{"compound": "added boron atom in amorphous Ta₄N₅", "system": "mean of the values at each cell's most stable position", "method": "r²SCAN", "remark": "a most stable site has a host atom moved to another place, and a lower one may have been missed; a learned potential made the glass", "distance from B to the nearest host atom [Å]": 1.45, "coordination number of B": 6.7}